DFT results

When Pb2Sn2Se2STe (space group Cm) (+1% biaxial strain in the (001) plane) is calculated with HSE06 (remark: doubtful: the cells may differ in a second way, such as a distortion that only some of them made, so their differences needn't come from the stated change; without LO-TO splitting), the highest phonon wavenumber at q = 0 (without LO–TO splitting) is 170 cm⁻¹.
When Fr2Tl2I3Br (space group Pm) (+1% uniaxial strain along [001]) is calculated with PBEsol, the atomic volume is 47 Å³/atom.
We ran PBEsol on Al₃Ca₂Zn (space group R3̄m) and found that its lowest zone-centre optic mode frequency (negative when imaginary) is 118.1 cm⁻¹, its basal-plane ρe-ph at 300 K is 12.04 μΩ·cm, its phonon contribution to the c-axis resistivity at 300 K is 14.84 μΩ·cm, its λe-ph is 0.408 and its electron MFP at 300 K is 8.538 nm.
We ran HSE06 on FIPb (space group P4/nmm) and found that its computed minimum direct band gap is 3.204 eV.
When ordered Ga₀.₅Al₀.₅N (space group R3m) ((101̄0) plane strained biaxially by +2%) is calculated with PET-OMat-S (machine-learned potential), the atomic volume is 12 Å³/atom.
We ran PET-MAD-S 1.6+D3(BJ) (machine-learned potential) on ordered CsK₀.₅Rb₀.₅Se₀.₂₅S₀.₇₅ (space group Fmm2) and found that its atomic volume is 41 Å³/atom.
When CuInZr (space group F4̄3m) is calculated with HSE06, the bulk modulus B0 is 106 GPa.
We ran HSE06+D3(BJ) on Cl₄In₃O₄V (space group Fmm2) and found that its computed band gap is 3.1 eV.
We ran HSE06 on Ba₃Nb₂O₉Sr (space group P3̄m1) ((0001) plane strained biaxially by -2.4%) and found that its computed band gap is 4.5 eV.
When CdNaSb (space group P6₃/mmc) is calculated with HSE06, the ΔHf is -0.3 eV per atom.
We ran PET-MAD-S 1.6 (machine-learned potential) on AlBInP₃ (space group Cm) and found that its ΔHf is -0.3 eV per atom.
When Cd2Be2S3Se (space group R3m) (-1% uniaxial strain along [1-100]) is calculated with r2SCAN, the elastic strain energy is 0.448 meV/atom and the uniaxial stress σ (positive in tension) is -0.707 GPa.
We ran r2SCAN on AgCdCuSe₄Sn (space group I4̄) and found that its atomic volume is 26 Å³/atom.
When Ta₂O₅ (tantalum pentoxide) (space group Pmmn) is calculated with PBEsol, the lowest zone-centre optic mode frequency (negative when imaginary) is 23.21 cm⁻¹, the direction-averaged lattice contribution to the thermal conductivity at 300 K is 11.74 W m-1 K-1 and the mean phonon thermal conductivity κph at 300 K, excluding phonon-isotope scattering is 11.74 W m-1 K-1. Experimentally, Ta2O5 (phase not stated) has a thermal conductivity of 0.2 W/(m K) (thin film coating, photothermal displacement).
When AlCdGaSe₃Te (space group P1) ((100) plane strained biaxially by -1.5%) is calculated with r2SCAN, the atomic volume is 27 Å³/atom.
When lonsdaleite silicon ((101̄0) plane strained biaxially by +1.5%) is calculated with B3LYP, the computed band gap is 1.5 eV. In the lab, unstrained Si (4H, P63/mmc) shows an optical gap of 1.2 eV (single crystal).
When AlGaInP₃ (space group Cm) is calculated with AM05, the computed band gap is 1.5 eV.
When Y2Zr2PbSb (space group Imma) is calculated with r2SCAN+SOC (remark: doubtful: it includes the strain energy of another functional's geometry), the ΔHf is -0.8 eV per atom.
When ordered Sn₀.₅Ge₀.₅S₀.₂₅Te₀.₇₅ (space group R3m) ((0001) plane strained biaxially by -1.5%) is calculated with r2SCAN, the lowest zone-centre optic mode frequency (negative when imaginary) is 35.44 cm⁻¹, the direction-averaged lattice contribution to the thermal conductivity at 300 K is 1.146 W m-1 K-1, the κL (⊥ c, 300 K) is 1.447 W m-1 K-1, the κL,c(300 K) is 0.543 W m-1 K-1 and the mean phonon thermal conductivity κph at 300 K, excluding phonon-isotope scattering is 1.155 W m-1 K-1.
When Ga₂MgSe₃Te (space group P1) is calculated with DD-RSH-CAM, the computed minimum direct band gap is 2.921 eV.
When Al₄LaW₂ (space group I4/mmm) is calculated with MACE-MPA-0 (machine-learned potential), the C44 is 57.61 GPa, the isotropic Poisson ratio (VRH) is 0.284, the aggregate compressional wave velocity VP is 5.525 km s⁻¹, the transverse wave speed cT in a polycrystalline solid is 3.033 km s⁻¹ and the Debye temperature from elastic constants is 383.3 K.
We ran r2SCAN+SOC on AuRhTi (space group C2/c) and found that its atomic volume is 16 Å³/atom.
We ran AM05 on Ba₂BrSb (space group P4/mmm) and found that its ΔHf is -1.6 eV per atom.
We ran LDA on LaPd5Sn2 (space group I4/mmm) and found that its ΔHf is -0.5 eV per atom.